Calculated properties

When YCu3Al2 (P6/mmm) is calculated with LDA, the ΔE_f is -0.37 eV atom⁻¹.
When tetragonal InLa2Zn3Al4 (P-4m2) is calculated with PBEsol, the ΔE_f is -0.42 eV atom⁻¹.
We ran BLYP on monoclinic Na2Pb2Se3 (C2/m) and found that its ΔE_f is -0.92 eV atom⁻¹.
We ran MS-PBEl on monoclinic Pd6AgAu3Sn2 (Cm) and found that its ΔE_f is -0.35 eV atom⁻¹.
When Co3Nb2O8 (P-1) is calculated with vdW-DF-cx (remark: doubtful: it includes the strain energy of another functional's geometry), the ΔE_f is -1.99 eV atom⁻¹.
We ran r2SCAN on monoclinic ordered Ba0.5Sr1.5MgSb2 (Cm) and found that its ΔE_f is -1.12 eV atom⁻¹.
We ran r2SCAN on cubic LiScNiSi (F-43m) and found that its ΔE_f is -0.67 eV atom⁻¹.
When tetragonal MgRu2Al3 (P4/mmm) is calculated with HSE06 (remark: doubtful: it includes the strain energy of another functional's geometry), the ΔE_f is -0.67 eV atom⁻¹.
We ran HSE06 on tetragonal CuGa2AsS2 (I-4m2) and found that its ΔE_f is -0.61 eV atom⁻¹.
We ran r2SCAN on BaRh2Cu (R-3m) and found that its ΔE_f is -0.13 eV atom⁻¹.
When monoclinic Y3LuGa4 (Cm) is calculated with SG4, the ΔE_f is -0.69 eV atom⁻¹.
We ran PBEsol on rhombohedral Rb4CdP2 (R-3m) and found that its ΔE_f is -0.31 eV atom⁻¹.
When Ge2TiNbO6 (R3) is calculated with r2SCAN+rVV10, the ΔE_f is -2.28 eV atom⁻¹.
When hexagonal RbKNaP (P6_3mc) is calculated with rVV10, the ΔE_f is -0.33 eV atom⁻¹.
When SrCa2LaNi (P4/mmm) is calculated with HSE06, the ΔE_f is -0.09 eV atom⁻¹.
When trigonal NaCaYF6 (P3) is calculated with HSE06, the ΔE_f is -3.94 eV atom⁻¹.
When TaTi2SiC4 (P3m1) is calculated with WC, the ΔE_f is -0.12 eV atom⁻¹.
We ran PBEsol on cubic Ag3VSe4 (P-43m) and found that its ΔE_f is -0.29 eV atom⁻¹.
We ran HSE06 on monoclinic ordered Cs0.5Rb0.5GeF3 (Pm) and found that its ΔE_f is -2.54 eV atom⁻¹.
We ran vdW-DF-cx on rhombohedral Mg2Cd5S7 (R3m) (remark: doubtful: it includes the strain energy of another functional's geometry) and found that its ΔE_f is -0.96 eV atom⁻¹.
When monoclinic ordered NbW0.5Mo0.5C2 (Cm) is calculated with PBEsol, the ΔE_f is -0.21 eV atom⁻¹.
We ran SevenNet-l3i5 (machine-learned potential) on PbPtO4 (I41md) and found that its ΔE_f is -0.61 eV atom⁻¹.
We ran LDA on triclinic Sc8CoIr (P-1) (remark: doubtful: it includes the strain energy of another functional's geometry) and found that its ΔE_f is -0.28 eV atom⁻¹.
We ran r2SCAN on tetragonal ordered PdIn0.5Al0.5 (P4/mmm) and found that its ΔE_f is -0.74 eV atom⁻¹.
When tetragonal Pb4SbBiO (I4mm) is calculated with PBEsol, the ΔE_f is -0.24 eV atom⁻¹.
We ran PBEsol on hexagonal BaCdGa (P6_3/mmc) and found that its ΔE_f is -0.34 eV atom⁻¹.
We ran optPBE-vdW on rhombohedral Ti2AuC (R3m) and found that its ΔE_f is -0.70 eV atom⁻¹.
We ran RPA@r2SCAN on trigonal Ti6N (P-31m) and found that its ΔE_f is -0.55 eV atom⁻¹.
When YAu2In2 (I4/mmm) is calculated with HSE06 (remark: doubtful: it includes the strain energy of another functional's geometry), the ΔE_f is -0.56 eV atom⁻¹.
We ran r2SCAN on tetragonal Mn2Mo (I4/mmm) (remark: doubtful) and found that its ΔE_f is 0.14 eV atom⁻¹.
We ran PET-OMat-S (machine-learned potential) on LaRhAu2 (I4/mmm) and found that its ΔE_f is -0.61 eV atom⁻¹.
When Zr2PdAl2 (P4/mbm) is calculated with AM05 (remark: doubtful: it includes the strain energy of another functional's geometry), the ΔE_f is -0.62 eV atom⁻¹.